Q: What does mBEEF give for Cs3RbRhO4 in Cm, #8?
A: The total magnetic moment per atom is 0.3 μ_B/atom.

Task: estimate the vdW-DF-cx result for C6H6Cl6FeO9Ru2 in P-1, #2 (at p = 0.5 GPa).
Answer: total magnetic moment per atom 0.1 μ_B/atom

Q: What does HSE06 give for Fe3Co3Ni in I4mm, #107 ((110)-plane biaxial strain: +1.2%)?
A: The total magnetic moment per atom is 2.2 μ_B/atom.

Task: estimate the PBEsol result for MgLa2CoO6 in R-3, #148 (+1.6% strain along [0001], no Poisson relaxation).
Answer: total magnetic moment per atom 0.1 μ_B/atom